DFT results

Calculations on a Zn atom occupying a Ga lattice site (Zn_Ga) in GaN (gallium mononitride) in Cmc2_1 (1-in-16 doping, with -1.2% equibiaxial strain parallel to (11-20)) with DFT-LDA (remark: doubtful) yield a net spin moment of the cell of 0.179 μB and a largest spin moment on one atom of 0.023 μB.